First-principles data

Al(tBu)3 adsorbed on bare Cu(111), undissociated, 0.67 molecules/nm² by vdW-DF2 (remark: the same calculation in r2SCAN+rVV10 missed its lab check) => adsorption energy (negative if bound) -0.73 eV
InMe3 adsorbed on amorphous Si2N2O with 1.7 NH2, 3.4 OH and 3.4 NH per nm², undissociated, 0.85 molecules/nm² by RPBE-D3//r2SCAN+rVV10 (remark: not checked against measurements; one small patch, and a learned potential made the glass; the surface is metastable, as it has a lower form) => adsorption energy (negative if bound) -0.81 eV
Si2H6 adsorbate on the Ni/Si-terminated NiSi(111) facet by RPBE//rev-vdW-DF2 (remark: the same calculation in rev-vdW-DF2 missed its lab check; some starts fell apart, so it may be short-lived) => adsorption energy E_ads (negative = bound) 0.38 eV, formation energy relative to SiH4(g) and H2(g) 0.50 eV
CH3F adsorption on Si(100)-2×1 with a single H on each atom of every dimer, undissociated, 0.85 molecules/nm² by r2SCAN+rVV10 (remark: not checked against measurements) => adsorption energy (negative if bound) -0.24 eV
H adatom on Cl-terminated Ge(100)-(2×1) (one Cl per dimer atom), coverage of 0.78 nm⁻² by HSE06-D3//r2SCAN+rVV10 (remark: not checked against measurements; distant slab atoms move, so it may depend on the cell's size; a bond of the surface opens) => adsorption energy (negative if bound) -1.36 eV, ΔE_ads relative to ½ H2(g) 0.91 eV
atomic S adsorbed on hydroxylated α-Al2O3(0001), with 15.3 bridging OH per nm², coverage of 0.73 nm⁻² by RPBE-D3//r2SCAN+rVV10 (remark: not checked against measurements) => adsorption energy (negative if bound) -1.50 eV
Si2H6* on Si-terminated C54-TiSi2(111) with 3.7 preadsorbed N(CH3)2* per nm², A = 1.36 nm² by optB88-vdW//rev-vdW-DF2 (remark: the same calculation in rev-vdW-DF2 missed its lab check on clean surfaces; an adsorbed state may be short-lived; it may split as it lands) => adsorption energy E_ads (negative = bound) -0.45 eV
N2H4* on PhEt-covered Mo(110) (1.7 PhEt nm⁻²), 1.75 nm² cell, PhEt: ethylbenzene by rev-vdW-DF2 (remark: this method missed its lab check on clean surfaces; the search may have missed a lower arrangement of the layer) => adsorption energy E_ads (negative = bound) -1.29 eV